[DFT-r2SCAN] AgGaS2 (Cc), on the lattice of AuGaS2: average nearest-neighbor distance = 2.373 Å, avg. NN distance at the Ag site (2 neighbors) = 2.600 Å
[PET-OMat-S (machine-learned potential)] CuSnBi (F-43m, no. 216): lowest ω_opt(Γ) (< 0 if imaginary) = 68.72 1/cm
[DFT-PBEsol] ZrNbMo (P3m1): Debye temperature ΘD from the average sound velocity = 250.8 K
[PBEsol+SOC] CaFe2Si2 (I4/mmm): density of states N(E) averaged over approximately EF ± 0.2 eV = 0.862 states/eV per atom, maximum spin magnetic moment on a single atom = 1.479 μ_B, maximum absolute m_orb over all atomic sites = 0.044 μ_B
[optB86b-vdW] ZrNb3C3 (R3m), at 4.5 GPa: calculated bandgap energy = 0.0 eV
[DFT-HSE06] Ca6SeS5 (C2/m): volume per atom = 24 A^3/atom
[DFT-PBEsol] Sc2Ni3Rh3B4 (Cmmm, no. 65): formation energy per atom = -0.6 eV per atom
[DFT-r2SCAN] Ge5Si3 (R3m, no. 160) (remark: without LO-TO splitting): top zone-centre optical mode = 409 1/cm
[HISS+SOC] sodium hexachloroplumbate(IV) (P-3m1, no. 164): calculated bandgap energy = 3.5 eV
[DFT-HSE06] LiGaSeS (I212121, no. 24): calculated minimum direct band gap = 3.660 eV
[PET-MAD-S 1.6 (machine-learned potential)] LiAg2AlF6 (Fm-3m, no. 225): Voigt–Reuss–Hill shear modulus = 32.39 GPa, isotropic Young's modulus in the Voigt–Reuss–Hill (VRH) scheme = 85.48 GPa, single-crystal elastic constant C11 = 110.4 GPa, single-crystal elastic constant C12 = 63.17 GPa, single-crystal elastic constant C44 = 40.06 GPa, Poisson's ratio (Hill) = 0.319
[DFT (LDA)] MgCaTe2 (P4/mmm, no. 123) (remark: without LO-TO splitting): top zone-centre optical mode = 209 1/cm
[DFT (LDA)] hcp aluminium (P63/mmc, no. 194), +1.2% shear strain between [1-100] and [0001]: calculated bandgap energy = 0.0 eV [experimental value: unstrained Al (Fm-3m): band gap = 0 eV (a metal, no gap)]
[DFT-PBEsol] Y4AsSb3 (Cmmm): formation energy per atom = -1.3 eV per atom
[PBE0] HfSnS2Se2 (P-3m1, no. 164), -1.5% biaxial strain in the (0001) plane, other dimensions held: calculated bandgap energy = 1.3 eV
[AM05] Ti6AuTe2 (P-62m, no. 189) (remark: doubtful: the average over energy may be far from the value at the Fermi level itself, and can even change the other way): density of states N(E) averaged over approximately EF ± 0.2 eV = 0.859 states/eV per atom
[DFT-PBEsol] NiSn (P63/mmc, no. 194), -1.5% uniaxial strain along [0001]: calculated bandgap energy = 0.0 eV
[DFT-r2SCAN] Y3CuSnS7 (P63), +3% biaxial strain in the (0001) plane: lattice parameter a = 10.03 Å, unit cell dimension c = 6.010 Å, ρ = 4.272 g/cm³, average nearest-neighbor distance = 2.427 Å, shortest Cu–X distance (X in the first shell) = 2.235 Å, largest Cu–ligand distance in the first coordination shell = 2.235 Å [experimental value: unstrained Y3CuSnS7 (hexagonal, P63): a = 9.67 Å, density = 4.468 g/cm³ (calculated from X-ray cell)]
[DFT-PBEsol] Ga2Al2AsP2Sb (Cmm2, no. 35): formation energy per atom = -0.3 eV per atom
[vdW-DF3-opt1] Hf5Au (P4/mmm, no. 123): density of states N(E) averaged over approximately EF ± 0.2 eV = 1.025 states/eV per atom, Voigt–Reuss–Hill shear modulus = 53.83 GPa, isotropic Young's modulus in the Voigt–Reuss–Hill (VRH) scheme = 140.9 GPa, single-crystal elastic constant C11 = 200.9 GPa, single-crystal elastic constant C12 = 62.51 GPa, single-crystal elastic constant C13 = 103.3 GPa
[DFT-HSE06] Cu3AsTe4 (I-42m, no. 121), +2% uniaxial strain along [100]: density of states N(E) averaged over approximately EF ± 0.2 eV = 0.141 states/eV per atom
[DFT-r2SCAN] Zn2AlGaP2O2 (Pc, no. 7): hole effective mass (harmonic mean over directions) = 0.909 m0, highest Gamma-point phonon wavenumber of the calculated cell = 641.0 1/cm, ΔH_mix relative to ZnGaPO (Pca21) and ZnAlPO (Pca21) = 0.193 meV/atom
[DFT-PBEsol] SnSi11 (P-4m2, no. 115): formation energy per atom = 0.0 eV per atom
[DFT-r2SCAN] Mg2TeS (P-4m2, no. 115): orientation-averaged phonon thermal conductivity at 300 K = 14.57 W m⁻¹ K⁻¹, 300 K lattice thermal conductivity (LTC) transverse to the c axis = 16.23 W m⁻¹ K⁻¹, c-axis phonon thermal conductivity κph at T = 300 K = 11.26 W m⁻¹ K⁻¹, isotropic average of the lattice thermal conductivity tensor at 300 K in the absence of isotopic disorder = 15.54 W m⁻¹ K⁻¹